Simulation summary

[GGA-PBE] GaIn4Sb5 [R3m]: calculated band gap = 0.00 eV; vs experiment: Ga0.2In0.8Sb (alloy, F-43m): band gap 0.23 eV (polycrystal, 300 K, electrical and optical)
[GGA-PBE] LiNaC2 [Imm2]: lattice constant a = 4.060 Å, lattice constant b = 5.099 Å, lattice constant c = 5.989 Å